Computed values

Formula  Case  Functional  Remark  Result
(100)-oriented Si₀.₅Ge₀.₅ (2×1 reconstruction, starting termination of one H per dimer atom, subsequent HCl uptake of 1.6 nm⁻²)  recoil ejection of SiH2 from the surface, kick along the outward normal to the group SiH2 as a whole, which has 1 Si-Si and 1 Si-Ge bonds to the surface and whose Si lies 1.87 Å below the highest atom, 1.22 nm² cell at 0 K, one trajectory after a recoil of 5.673 eV  r2SCAN molecular dynamics  -  gain in potential energy (at 182.15 fs) 4.77 eV
clean (111)-oriented platinum surface  one impact of a neutral 4 eV Xe atom, incidence angle 45° from the surface normal, impact parameters 1.17 and 1.94 Å to two top-layer Pt atoms, slab at 0 K, depth measured from the topmost host atom, positive inward  r2SCAN molecular dynamics  one trajectory, not a mean  gain in potential energy (at 401.3 fs) 0.65 eV; gain in potential energy (at 443.3 fs) 0.73 eV
pristine monoclinic HfO₂(1̄11)  one impact of a neutral 5 eV O atom, incident along the normal, aimed at a point 0.1 Å from the highest Hf atom, on a line that passes 1.69 Å from O at the top and 0.10 Å from Hf 0.9 Å below the top, slab at 0 K, depths below the host's highest atom, negative above it  r2SCAN molecular dynamics  the total energy wasn't well conserved; one trajectory, not a mean  gain in potential energy (at 1.2 fs) -0.05 eV; gain in potential energy (at 9.2 fs) -0.16 eV; gain in potential energy (at 17.1 fs) -0.47 eV; gain in potential energy (at 24.7 fs) -0.93 eV; gain in potential energy (at 34.5 fs) 3.96 eV; gain in potential energy (at 45.4 fs) -1.26 eV
bare p(2×2) buckled-dimer (100) surface of silicon modified by adding 5.1 chlorine atoms per square nanometer  recoil ejection of SiCl from the surface, individual trajectory after a 9.406 eV surface-normal kick toward the vacuum on SiCl as a whole, linked to the slab by 3 Si–Si bonds, its Si located 1.94 Å below the uppermost atom, 1.18 nm² cell at 0 K  r2SCAN molecular dynamics  -  gain in potential energy (at 117.52 fs) 6.92 eV; gain in potential energy (at 151.04 fs) 7.30 eV